First-principles data

RPBE ΔSCF on r²SCAN+rVV10 geometries run on bare RuAl(110), surface Ru atom (bonded to 6 Al and 4 Ru, and to I of the adsorbate; 0.1 Å above the adsorbate-free surface's top heavy atom; one of 4 alike) beside intact adsorbed SiI4, coverage 1.00 per nm² (remark: its lab check passed, but had no case like this; at best metastable, as a reacted form is lower) finished: Ru 3d5/2 binding energy shift relative to the substrate peak = -0.03 eV